First-principles data

formula & theory & Hill shear modulus [GPa] & Hill Young's modulus E$_H$ [GPa] & elastic modulus C$_{11}$ [GPa] & elastic modulus C$_{12}$ [GPa] & elastic modulus C$_{44}$ [GPa] & highest phonon frequency at q = 0 for the cell used in the calculation [cm⁻¹] \\
\hline
rock salt SrSe & DFT (r2SCAN) & 29.89 & 73.37 & 103.7 & 15.38 & 22.91 & 148.4 \\